A (100)-oriented surface of Ga2Al3P3As2 (Imm2) (7.9 Å thick) was studied in PBE, where its mean distance to the nearest neighbour equals 2.376 Å, its distance between the film's outermost nuclei equals 6.589 Å and its shortest distance between two atoms equals 2.338 Å.

Within PBE, V_Cu[0] in TiCu (P-6m2) (36-atom cell, Cu-rich growth conditions) is found to have a formation energy of 1.1 eV.